DFT results

compound & symmetry & functional & avg. distance from Ti to its 12 NNs [angstrom] \\
\hline
orthorhombic CoAg$_{3}$Ti$_{2}$Al$_{2}$ & C222, orthorhombic & DFT (PBEsol) & 2.811 \\
orthorhombic TiNbAl$_{3}$Pt$_{3}$ & Pmm2, orthorhombic & r2SCAN meta-GGA & 2.793 \\